## tetragonal ScHfTaO6 (P42nm, no. 102)
PBEsol results
frequency of the lowest Γ-point optical mode (negative values denote imaginary frequencies): 61.21 cm-1

## orthorhombic Cs3VO2S2 (Imm2, no. 44)
PBEsol results
frequency of the lowest Γ-point optical mode (negative values denote imaginary frequencies): 32.13 cm-1

## rhombohedral Ru2Co2NiAl5 (R-3m, no. 166)
SevenNet-l3i5 (machine-learned potential) results
frequency of the lowest Γ-point optical mode (negative values denote imaginary frequencies): 99.30 cm-1

## orthorhombic ScHfNi (Pnma, no. 62)
PBEsol results
frequency of the lowest Γ-point optical mode (negative values denote imaginary frequencies): 68.58 cm-1

## Y8Ag2Ga (C2/m)
MACE-MPA-0 (machine-learned potential) results
frequency of the lowest Γ-point optical mode (negative values denote imaginary frequencies): 41.50 cm-1

## TaIr (I41/amd)
PET-OMat-S (machine-learned potential) results
frequency of the lowest Γ-point optical mode (negative values denote imaginary frequencies): 96.18 cm-1

## trigonal BaPtTeO6 (P312, no. 149)
SevenNet-l3i5 (machine-learned potential) results
frequency of the lowest Γ-point optical mode (negative values denote imaginary frequencies): 84.12 cm-1

## monoclinic Ag2HgGeS3Te (Cm, no. 8)
PBEsol results
frequency of the lowest Γ-point optical mode (negative values denote imaginary frequencies): 21.63 cm-1